First-principles data

compound & symmetry & case & method & remark & result \\
\hline
alpha-quartz SiO2 & P3221 & B on Si's site next to F on O's site, charge 0, C1 symmetry, local vibrational mode: the 2nd highest of 5 & r2SCAN meta-GGA & its lab check passed, but had no case like this & isotope shift of the harmonic wavenumber (¹⁰B in place of ¹¹B at the defect's B) 36.2 cm-1 \\
4H-silicon carbide & - & (Cᵢ + Nᵢ) complex, 4H polytype, charge +1, Cs symmetry, local vibrational mode: the 5th highest of 5, in a phonon gap & r2SCAN meta-GGA & its lab check passed, but had no case like this & isotope shift of the harmonic wavenumber (¹⁵N in place of ¹⁴N at the defect's N) -7.9 cm-1; isotope shift of the harmonic wavenumber (³⁰Si in place of ²⁸Si at a nearby Si) -4.0 cm-1 \\